HSE predicts that As incorporated on the Si sublattice (next to 4 Nb, 9 Si and 1 Ti) in TiNb2Si6 in C222, no. 21 (site fraction 1/24) has a substitution energy of 0.1 eV.

HSE predicts that N incorporated on the S sublattice in Ti5S4 in I4/m, no. 87 (site fraction 1/12) has a substitution energy of 1.1 eV.

WC predicts that Zn incorporated on the Al sublattice in AlSnO3 in P-31m, no. 162 (site fraction 1/6) (remark: doubtful: it includes the strain energy of another functional's geometry) has a substitution energy of 6.2 eV.

GGA-PBEsol predicts that Ta substituting for Y in YCo2Ga2 in I4/mmm (1 in 5) has a substitution energy of 2.6 eV.

r2SCAN+rVV10 predicts that Pb incorporated on the Nb sublattice in layered lithium niobite (site fraction 1/8) has a substitution energy of 7.9 eV.

r2SCAN+rVV10+SOC predicts that La substituting for Ba in BaMnAl3 in Pm-3m (1 in 8) has a substitution energy of -0.8 eV.

r²SCAN predicts that Au incorporated on the Rh sublattice (site 1 of 4) in Rh8Pt3 in C2/m, no. 12 (site fraction 1/24) has a substitution energy of 0.6 eV.

GGA-PBEsol predicts that As incorporated on the Sn sublattice (site 4 of 8) in AuCuSn2 in P3m1, no. 156 (site fraction 1/24) has a substitution energy of 0.6 eV.